Calculated properties

According to r²SCAN+rVV10, an unsupported 12-cation-layer HfO2 (101) slab cleaved from the centrosymmetric orthorhombic Pbcn phase (indices based on a 4.9 × 5.7 × 5.2 Å unit cell, bare surfaces) (remark: not checked against measurements) has a surface energy per unit area (mean of both faces) of 1.9 J/m², a relative energy ΔE referenced to monoclinic P21/c bulk of 532.9 meV per cation, a ΔE_bulk of the parent phase relative to the m-phase (P21/c) of 120.4 meV per cation and a magnitude of the vacuum-level step across the film of 0.00 eV.